Simulation summary

When RbTlHg2F8 (space group P2/m) is calculated with r2SCAN with spin–orbit coupling, the valence spin splitting is 0.00 meV, the valence spin splitting coefficient α is 0.00 eV Å, the conduction spin splitting is 0.00 meV and the conduction spin splitting coefficient α is 0.00 eV Å.
When Tl2U3HfO12 (space group R-3m) is calculated with r2SCAN with spin–orbit coupling, the valence spin splitting is 0.00 meV, the valence spin splitting coefficient α is 0.00 eV Å, the conduction spin splitting is 0.00 meV and the conduction spin splitting coefficient α is 0.00 eV Å.
We ran r2SCAN with spin–orbit coupling on BaCdSbF (space group P4/nmm) and found that its valence spin splitting is 0.00 meV, its valence spin splitting coefficient α is 0.00 eV Å, its conduction spin splitting is 0.00 meV and its conduction spin splitting coefficient α is 0.00 eV Å.
We ran r2SCAN with spin–orbit coupling on Cs2SrAs2O6 (space group R-3m) and found that its valence spin splitting is 0.00 meV, its valence spin splitting coefficient α is 0.00 eV Å, its conduction spin splitting is 0.00 meV and its conduction spin splitting coefficient α is 0.00 eV Å.
We ran r2SCAN with spin–orbit coupling on C3H4BrN3O3Pb (space group Pna21) and found that its valence spin splitting is 0.00 meV and its conduction spin splitting is 0.00 meV.
We ran r2SCAN with spin–orbit coupling on MgTiMoO6 (space group P42nm) and found that its valence spin splitting is 0.00 meV and its conduction spin splitting is 18 meV.
When CaIn2Te4 (space group Cccm) is calculated with r2SCAN with spin–orbit coupling, the valence spin splitting is 0.00 meV, the valence spin splitting coefficient α is 0.00 eV Å, the conduction spin splitting is 0.00 meV and the conduction spin splitting coefficient α is 0.00 eV Å.
We ran r2SCAN with spin–orbit coupling on PbSnAt4 (space group P2/m) and found that its valence spin splitting is 0.00 meV, its valence spin splitting coefficient α is 0.00 eV Å, its conduction spin splitting is 0.00 meV and its conduction spin splitting coefficient α is 0.00 eV Å.
We ran r2SCAN with spin–orbit coupling on C18H14FNO3S (space group P-1) and found that its valence spin splitting is 0.00 meV, its valence spin splitting coefficient α is 0.00 eV Å, its conduction spin splitting is 0.00 meV and its conduction spin splitting coefficient α is 0.00 eV Å.
We ran r2SCAN with spin–orbit coupling on C24H40N2Si2 (space group P-1) and found that its valence spin splitting is 0.00 meV, its valence spin splitting coefficient α is 0.00 eV Å, its conduction spin splitting is 0.00 meV and its conduction spin splitting coefficient α is 0.00 eV Å.
When Ag2SnTeS2 (space group Cmc21) is calculated with r2SCAN with spin–orbit coupling, the valence spin splitting is 0.00 meV, the valence spin splitting coefficient α is 0.09 eV Å, the conduction spin splitting is 14 meV and the conduction spin splitting coefficient α is 0.59 eV Å.
We ran r2SCAN with spin–orbit coupling on BaSn2O3 (space group Cmcm) and found that its valence spin splitting is 0.00 meV, its valence spin splitting coefficient α is 0.00 eV Å, its conduction spin splitting is 0.00 meV and its conduction spin splitting coefficient α is 0.00 eV Å.
When LaAg3S3 (space group R-3) is calculated with r2SCAN with spin–orbit coupling, the valence spin splitting is 0.00 meV, the valence spin splitting coefficient α is 0.00 eV Å, the conduction spin splitting is 0.00 meV and the conduction spin splitting coefficient α is 0.00 eV Å.
We ran r2SCAN with spin–orbit coupling on C4N5S3Cl3 (space group P21/m) and found that its valence spin splitting is 0.00 meV, its valence spin splitting coefficient α is 0.00 eV Å, its conduction spin splitting is 0.00 meV and its conduction spin splitting coefficient α is 0.00 eV Å.
When SrAl2Te4 (space group I4/m) is calculated with r2SCAN with spin–orbit coupling, the valence spin splitting is 0.00 meV, the valence spin splitting coefficient α is 0.00 eV Å, the conduction spin splitting is 0.00 meV and the conduction spin splitting coefficient α is 0.00 eV Å.
We ran r2SCAN with spin–orbit coupling on Hf2N2S (space group P-3m1) and found that its valence spin splitting is 0.00 meV, its valence spin splitting coefficient α is 0.00 eV Å, its conduction spin splitting is 0.00 meV and its conduction spin splitting coefficient α is 0.00 eV Å.
We ran r2SCAN with spin–orbit coupling on K2BiF5 (space group Pnma) and found that its valence spin splitting is 0.00 meV, its valence spin splitting coefficient α is 0.00 eV Å, its conduction spin splitting is 0.00 meV and its conduction spin splitting coefficient α is 0.00 eV Å.
When Ca10AlTi8TaSi10O50 (space group P-1) is calculated with r2SCAN with spin–orbit coupling, the valence spin splitting is 0.00 meV, the valence spin splitting coefficient α is 0.00 eV Å, the conduction spin splitting is 0.00 meV and the conduction spin splitting coefficient α is 0.00 eV Å.
When K3Y3HfSe8 (space group R-3m) is calculated with r2SCAN with spin–orbit coupling, the valence spin splitting is 0.00 meV, the valence spin splitting coefficient α is 0.00 eV Å, the conduction spin splitting is 0.00 meV and the conduction spin splitting coefficient α is 0.00 eV Å.
We ran r2SCAN with spin–orbit coupling on RaHf(PO4)2 (space group C2/m) and found that its valence spin splitting is 0.00 meV, its valence spin splitting coefficient α is 0.00 eV Å, its conduction spin splitting is 0.00 meV and its conduction spin splitting coefficient α is 0.00 eV Å.
When C12H13NO3 (space group P21) is calculated with r2SCAN with spin–orbit coupling, the valence spin splitting is 0.00 meV and the conduction spin splitting is 0.00 meV.
When K2ZnGeF6 (space group R-3) is calculated with r2SCAN with spin–orbit coupling, the valence spin splitting is 0.00 meV, the valence spin splitting coefficient α is 0.00 eV Å, the conduction spin splitting is 0.00 meV and the conduction spin splitting coefficient α is 0.00 eV Å.
We ran r2SCAN with spin–orbit coupling on AgTeBr (space group P21/m) and found that its valence spin splitting is 0.00 meV, its valence spin splitting coefficient α is 0.00 eV Å, its conduction spin splitting is 0.00 meV and its conduction spin splitting coefficient α is 0.00 eV Å.
When PbTiO3 (space group C2/m) is calculated with r2SCAN with spin–orbit coupling, the valence spin splitting is 0.00 meV, the valence spin splitting coefficient α is 0.00 eV Å, the conduction spin splitting is 0.00 meV and the conduction spin splitting coefficient α is 0.00 eV Å.